First-principles data

At the r2SCAN+rVV10 level, the reaction Si-O + NH3 → Si-NH2 + H-O of one molecule with one Si-O bond in SiO$_{2}$ glass (at one 1.63 Å bond picked as typical, with the attacked Si bonded to 4 O, and the leaving O to 2 Si at an angle of 125° to the bond, at the transition state) (remark: a learned potential made the glass) shows a QTAIM charge of the attacked Si center of 3.22 e, a Bader charge of the leaving oxygen of -1.50 e, a Bader charge of the molecule-derived N of -1.56 e and a Bader charge of the transferred hydrogen of 0.68 e.
At the r2SCAN+rVV10 level, the reaction Si-CH3 + NH3 → Si-NH2 + CH4 of one molecule with one Si-CH3 bond in porous organosilicate glass (SiCOH) with two methyl groups to three Si (modelled as Si27C18O45H54) (at one 1.83 Å bond picked as typical, with the attacked Si bonded to 3 O and 1 C, and the leaving C to 3 H and 1 Si at angles of 110°, 110° and 112° to the bond, at the transition state) (remark: the glass is a bond-switching model) shows a QTAIM charge of the attacked Si center of 3.19 e, a Bader charge of the leaving carbon of -0.56 e, a Bader charge of the molecule-derived N of -1.50 e and a Bader charge of the transferred hydrogen of 0.45 e.
At the r2SCAN+rVV10 level, the reaction Si-C + H2 → Si-H + H-C of one molecule with one Si-C bond in amorphous SiBCN with 8 at.% H (Si$_{28}$B$_{24}$N$_{54}$C$_{8}$H$_{10}$ model) (at one 1.9 Å bond picked as typical, with the attacked Si bonded to 2 N and 2 C, and the leaving C to 2 B and 2 Si at angles of 95°, 115° and 130° to the bond, at the transition state) (remark: the glass is a bond-switching model; other bonds change too) shows a QTAIM charge of the attacked Si center of 2.94 e, a Bader charge of the leaving carbon of -2.41 e, a Bader charge of the molecule-derived attacking H of -0.44 e and a Bader charge of the transferred hydrogen of 0.10 e.
According to r2SCAN+rVV10, the reaction Si-F + HBr → Si-Br + HF of one molecule with one Si-F bond in fluorosilicate glass (SiOF) with 7% F (modelled as Si36F8O68) (at one 1.58 Å bond picked as typical, with the attacked Si bonded to F at 1.58, O at 1.60, O at 1.62 and O at 1.62 Å, and the leaving F to 1 Si, in the product) (remark: the glass is a bond-switching model) has a QTAIM charge of the attacked Si center of 3.15 e and a Bader charge of the molecule-derived Br of -0.69 e.
According to r2SCAN+rVV10, the reaction Si-O + H2O → Si-OH + H-O of one molecule with one Si-O bond in low-k organosilicate glass (SiCOH) with a 1:3 CH3:Si ratio (Si$_{30}$C$_{10}$O$_{55}$H$_{30}$ supercell) (at one 1.6 Å bond picked as typical, with the attacked Si bonded to 4 O, and the leaving O to 2 Si at an angle of 145° to the bond, before the molecule comes) (remark: the glass is a bond-switching model) has a QTAIM charge of the attacked Si center of 3.27 e and a Bader charge of the leaving oxygen of -1.63 e.
According to r2SCAN+rVV10, the reaction Si-CH3 + H2O → Si-OH + CH4 of one molecule with one Si-CH3 bond in hydrogenated amorphous silicon carbonitride (SiCN:H) with 39% H (modelled as Si36N22C28H54) (at one 1.87 Å bond picked as typical, with the attacked Si bonded to 1 H and 3 C, and the leaving C to 3 H and 1 Si at angles of 105°, 113° and 114° to the bond, with the molecule beside it, before it reacts) (remark: the glass is a bond-switching model) has a QTAIM charge of the attacked Si center of 2.74 e, a Bader charge of the leaving carbon of -0.72 e, a Bader charge of the molecule-derived O of -1.26 e and a Bader charge of the transferred hydrogen of 0.61 e.
According to r2SCAN+rVV10, the reaction Si-O + H2 → Si-H + H-O of one molecule with one Si-O bond in methyl-terminated OSG (SiCOH) with Me/Si = 1.0 (Si$_{22}$C$_{22}$O$_{33}$H$_{66}$ cell) (at one 1.64 Å bond picked for a low transition state, with the attacked Si bonded to 2 O and 2 C, and the leaving O to 2 Si at an angle of 137° to the bond, in the product) (remark: the glass is a bond-switching model) has a QTAIM charge of the attacked Si center of 2.88 e, a Bader charge of the leaving oxygen of -1.48 e, a Bader charge of the molecule-derived attacking H of -0.66 e and a Bader charge of the transferred hydrogen of 0.65 e.
According to r2SCAN+rVV10, the reaction Si-O + HCl → Si-Cl + H-O of one molecule with one Si-O bond in organosilicate glass (SiCOH) with CH2 as a quarter of its bridges (modelled as Si32C16O48H32) (at one 1.62 Å bond picked as typical, with the attacked Si bonded to 4 O, and the leaving O to 2 Si at an angle of 144° to the bond, in the product) (remark: the glass is a bond-switching model; the attacked bond doesn't fully break) has a QTAIM charge of the attacked Si center of 3.21 e, a Bader charge of the leaving oxygen of -1.51 e, a Bader charge of the molecule-derived Cl of -0.76 e and a Bader charge of the transferred hydrogen of 0.68 e.
At the r2SCAN+rVV10 level, the reaction Si-N + HF → Si-F + H-N of one molecule with one Si-N bond in Hf$_{2}$Si$_{2}$O$_{5}$N$_{2}$ glass (at one 1.7 Å bond picked as typical, with the attacked Si bonded to 2 O and 2 N, and the leaving N to 3 Si at angles of 122° and 123° to the bond, in the product) (remark: a learned potential made the glass; the attacked bond doesn't fully break) shows a QTAIM charge of the attacked Si center of 3.20 e, a Bader charge of the leaving nitrogen of -2.03 e, a Bader charge of the molecule-derived F of -0.88 e and a Bader charge of the transferred hydrogen of 0.47 e.
According to r2SCAN+rVV10, the reaction Si-N + NH3 → Si-NH2 + H-N of one molecule with one Si-N bond in amorphous Si4O5N2 (at one 1.71 Å bond picked as typical, with the attacked Si bonded to 4 N, and the leaving N to 3 Si at angles of 113° and 129° to the bond, in the product) (remark: a learned potential made the glass; other bonds change too; the attacked bond doesn't fully break) has a QTAIM charge of the attacked Si center of 3.10 e, a Bader charge of the leaving nitrogen of -2.08 e, a Bader charge of the molecule-derived N of -1.62 e and a Bader charge of the transferred hydrogen of 0.48 e.
At the r2SCAN+rVV10 level, the reaction Si-O + HF → Si-F + H-O of one molecule with one Si-O bond in B/P co-doped amorphous silica (3 B and 2 P per 14 Si, Si$_{28}$B$_{6}$P$_{4}$O$_{75}$ supercell) (at one 1.61 Å bond picked as typical, with the attacked Si bonded to 4 O, and the leaving O to 2 Si at an angle of 150° to the bond, before the molecule comes) (remark: the glass is a bond-switching model) shows a QTAIM charge of the attacked Si center of 3.27 e and a Bader charge of the leaving oxygen of -1.63 e.
At the r2SCAN+rVV10 level, the reaction Si-C + NH3 → Si-NH2 + H-C of one molecule with one Si-C bond in a-SiCN:H with 21 at.% H (modeled as Si$_{46}$N$_{32}$C$_{26}$H$_{28}$) (at one 1.92 Å bond picked for a low transition state, with the attacked Si bonded to 1 H, 1 N and 2 C, and the leaving C to 1 H and 3 Si at angles of 97°, 112° and 133° to the bond, with the molecule beside it, before it reacts) (remark: the glass is a bond-switching model) shows a QTAIM charge of the attacked Si center of 2.88 e, a Bader charge of the leaving carbon of -2.08 e, a Bader charge of the molecule-derived N of -1.36 e and a Bader charge of the transferred hydrogen of 0.45 e.
At the r2SCAN+rVV10 level, the reaction Si-Si + NH3 → Si-NH2 + H-Si of one molecule with one Si-Si bond in amorphous SiC:H with a hydrogen content of 42 at.% (simulation cell Si$_{40}$C$_{44}$H$_{60}$) (at one 2.33 Å bond picked as typical, with the attacked Si bonded to 1 H, 1 C and 2 Si, and the leaving Si to 3 C and 1 Si at angles of 99°, 103° and 114° to the bond, with the molecule beside it, before it reacts) (remark: the glass is a bond-switching model; other bonds change too) shows a QTAIM charge of the attacked Si center of 0.92 e, a Bader charge of the leaving silicon of 1.88 e, a Bader charge of the molecule-derived N of -1.20 e and a Bader charge of the transferred hydrogen of 0.39 e.
According to r2SCAN+rVV10, the reaction Si-N + HCl → Si-Cl + H-N of one molecule with one Si-N bond in amorphous SiOCN with 11 at.% H (Si$_{40}$O$_{40}$N$_{18}$C$_{10}$H$_{14}$ model) (at one 1.74 Å bond picked as typical, with the attacked Si bonded to 3 O and 1 N, and the leaving N to 1 H and 2 Si at angles of 107° and 139° to the bond, at the transition state) (remark: the glass is a bond-switching model; the attacked bond doesn't fully break) has a QTAIM charge of the attacked Si center of 3.21 e, a Bader charge of the leaving nitrogen of -1.81 e, a Bader charge of the molecule-derived Cl of -0.57 e and a Bader charge of the transferred hydrogen of 0.43 e.
According to r2SCAN+rVV10, the reaction Si-H + H2S → Si-SH + H2 of one molecule with one Si-H bond in hydrogenated amorphous silicon nitride (SiN:H) with 20% H (modelled as Si44N62H26) (at one 1.48 Å bond picked for a low transition state, with the attacked Si bonded to 1 H and 3 N, and the leaving H to 1 Si, at the transition state) (remark: the glass is a bond-switching model; other bonds change too) has a QTAIM charge of the attacked Si center of 2.98 e, a Bader charge of the leaving hydrogen of -0.20 e, a Bader charge of the molecule-derived S of -0.57 e and a Bader charge of the transferred hydrogen of 0.05 e.
According to r2SCAN+rVV10, the reaction Si-C + H2O → Si-OH + H-C of one molecule with one Si-C bond in amorphous silicon oxycarbide with 9% C and no H (modelled as Si42C10O64) (at one 1.87 Å bond picked as typical, with the attacked Si bonded to 2 O and 2 C, and the leaving C to 4 Si at angles of 101°, 105° and 127° to the bond, at the transition state) (remark: the glass is a bond-switching model) has a QTAIM charge of the attacked Si center of 3.02 e, a Bader charge of the leaving carbon of -2.53 e, a Bader charge of the molecule-derived O of -1.37 e and a Bader charge of the transferred hydrogen of 0.37 e.